Simulation summary

| crystal | space group | method | vacuum work function [eV] |
|---|---|---|---|
| Sc5O (11-1) surface | C2/c | r2SCAN meta-GGA | 3.29 |